First-principles data

## rhombohedral NiPt3Sc4Se14 in R-3m, No. 166
hybrid DFT (HSE06) results
calculated band gap: 0.00 eV

## tetragonal In3Ru(100) in P4_2/mnm, No. 136, 14.0 Å thick
vdW-DF2 results
calculated band gap: 0.00 eV

## cubic FeRuSnZr(110) in F-43m, No. 216, 4.4 Å thick
PBEsol+DMFT results
calculated band gap: 0.00 eV

## monoclinic AuSbSn4(110) in C2/c, No. 15, 11.4 Å thick
hybrid DFT (HSE06) results
calculated band gap: 0.00 eV